Computed values

MgRh2PdB (P4/mmm) was studied in r2SCAN+SOC, where its electronic density of states near the Fermi level (within about 0.4 eV) equals 0.743 states/eV per atom.
P substituting for N in Ca3ZnN (Pm-3m) (1 in 8) was studied in HISS, where its electronic density of states near the Fermi level (within about 0.4 eV) equals 0.406 states/eV per atom.
SbTe5 (P2/m) was studied in r2SCAN+SOC, where its electronic density of states near the Fermi level (within about 0.4 eV) equals 0.412 states/eV per atom.
tantalum carbosulfide (C2/m) was studied in DFT (LDA), where its electronic density of states near the Fermi level (within about 0.4 eV) equals 0.259 states/eV per atom.
Mo3W5Cr (Imm2) was studied in DFT (LDA), where its electronic density of states near the Fermi level (within about 0.4 eV) equals 0.607 states/eV per atom.
Within DFT-PBEsol, a substitutional lead impurity at the indium site in CeAg2In (Fm-3m) (1 out of 8) is found to have an electronic density of states near the Fermi level (within about 0.4 eV) of 2.298 states/eV per atom, a spin polarisation in the vicinity of the Fermi level of 57.32 %, a net magnetic moment of the simulation cell (spin only) of 5.962 μB and a maximum site-projected spin moment of 0.687 μB.
Within DFT-HSE06, a neutral iron monovacancy (site 1 of 5) in Fe4Ni3 (P-1) (periodic cell with 28 atoms) (remark: doubtful: the cells may be in different spin or electronic states, so their differences needn't come from the stated change) is found to have an electronic density of states near the Fermi level (within about 0.4 eV) of 0.369 states/eV per atom, a spin polarisation in the vicinity of the Fermi level of -43.90 %, a net magnetic moment of the simulation cell (spin only) of 54.61 μB and a maximum site-projected spin moment of 3.271 μB.
Within BLYP, a neutral copper monovacancy in Ir2NiCu2Al3 (Cmm2) (periodic cell with 32 atoms) is found to have an electronic density of states near the Fermi level (within about 0.4 eV) of 0.510 states/eV per atom.
Within DFT-r2SCAN, a substitutional palladium impurity at the iron site in awaruite (Ni3Fe) (1 out of 8) is found to have an electronic density of states near the Fermi level (within about 0.4 eV) of 0.645 states/eV per atom, a spin polarisation in the vicinity of the Fermi level of -60.62 %, a net magnetic moment of the simulation cell (spin only) of 39.23 μB and a maximum site-projected spin moment of 3.222 μB.
A neutral Te vacancy (next to 3 Ni and 1 Ti) in TiNi2Te3 (P21/m) (24-atom cell) was studied in DFT-r2SCAN, where its electronic density of states near the Fermi level (within about 0.4 eV) equals 0.745 states/eV per atom.
A neutral antimony monovacancy (next to 3 Pt and 1 Sb) in RhPt3Sb8 (R-3) (periodic cell with 24 atoms) was studied in DFT-r2SCAN, where its electronic density of states near the Fermi level (within about 0.4 eV) equals 0.378 states/eV per atom.
Within r2SCAN+rVV10, a neutral lanthanum monovacancy (15-fold site) in La3Cu3Al (P2_1/m) (periodic cell with 28 atoms) is found to have an electronic density of states near the Fermi level (within about 0.4 eV) of 0.833 states/eV per atom.
Within HSE06+D3(BJ), a substitutional selenium impurity at the tellurium site (site 3 of 3) in zirconium tritelluride (P2_1/m) (1 out of 24) is found to have an electronic density of states near the Fermi level (within about 0.4 eV) of 0.219 states/eV per atom.
Within DFT-PBEsol, a substitutional hafnium impurity at the zirconium site in MgZrRhCu (F-43m) (1 out of 8) is found to have an electronic density of states near the Fermi level (within about 0.4 eV) of 0.705 states/eV per atom.
Within DFT-r2SCAN, a substitutional scandium impurity at the hafnium site (15-fold site) in Hf5Si3 (P6_3/mcm) (5% Sc substitution) is found to have an electronic density of states near the Fermi level (within about 0.4 eV) of 0.439 states/eV per atom.
A neutral Mg vacancy (10-fold site) in Ba2Mg6Ge3 (P31m) (33-atom cell) was studied in DFT-HSE06, where its electronic density of states near the Fermi level (within about 0.4 eV) equals 0.306 states/eV per atom.
A substitutional sulfur impurity at the phosphorus site in SrCuP (P6_3/mmc) (1 out of 8) was studied in DFT-r2SCAN, where its electronic density of states near the Fermi level (within about 0.4 eV) equals 0.286 states/eV per atom.
Within r2SCAN+rVV10, a substitutional iron impurity at the nickel site in VNi2Al (Fm-3m) (1 out of 16) (remark: doubtful) is found to have an electronic density of states near the Fermi level (within about 0.4 eV) of 0.913 states/eV per atom, a spin polarisation in the vicinity of the Fermi level of 1.33 %, a net magnetic moment of the simulation cell (spin only) of 3.217 μB and a maximum site-projected spin moment of 2.062 μB.
Within DFT-r2SCAN, ruthenium is found to have an electronic density of states near the Fermi level (within about 0.4 eV) of 0.794 states/eV per atom.
Within DFT-r2SCAN, a substitutional tellurium impurity at the phosphorus site (next to 3 Cu and 6 Mn) in La2Cu9Mn3P7 (P-6) (1 out of 14) (remark: not the ground state) is found to have an electronic density of states near the Fermi level (within about 0.4 eV) of 0.218 states/eV per atom, a spin polarisation in the vicinity of the Fermi level of -42.46 %, a net magnetic moment of the simulation cell (spin only) of 28.68 μB and a maximum site-projected spin moment of 4.151 μB.
Within r2SCAN+rVV10, a neutral N interstitial in Pd12NiSn3 (P4/mmm) (32-atom cell) is found to have an electronic density of states near the Fermi level (within about 0.4 eV) of 0.631 states/eV per atom.
Nb4W3 (Fmmm) was studied in DFT-r2SCAN, where its electronic density of states near the Fermi level (within about 0.4 eV) equals 0.796 states/eV per atom.
Heusler FeCo2Ge was studied in r2SCAN+rVV10, where its electronic density of states near the Fermi level (within about 0.4 eV) equals 0.251 states/eV per atom and its maximum site-projected spin moment equals 3.138 μB.
Mo substituting for Nb in A15 Nb3Sn (Pm-3n) (1 in 24) was studied in DFT-r2SCAN, where its electronic density of states near the Fermi level (within about 0.4 eV) equals 1.064 states/eV per atom.